With AM05, we obtain for La$_{2}$Zn$_{6}$Ge$_{3}$ (space group P$\bar{6}$2m) a density of states within about 0.4 eV of the Fermi level of 0.186 states/eV per atom.

With MGGAC, we obtain for TiBiO$_{4}$ (space group Cmcm) a density of states within about 0.4 eV of the Fermi level of 0.590 states/eV per atom.

Calculations on a neutral Sc vacancy in ScIr2In (space group P4/mmm) (32-atom cell) with DFT-PBEsol yield a density of states within about 0.4 eV of the Fermi level of 0.437 states/eV per atom.

Calculations on a neutral B$_\text{i}$ center in Nb$_{5}$Si$_{4}$ (space group P6$_{3}$/mcm) (36-atom simulation cell) with hybrid DFT (HSE06) yield a density of states within about 0.4 eV of the Fermi level of 0.442 states/eV per atom.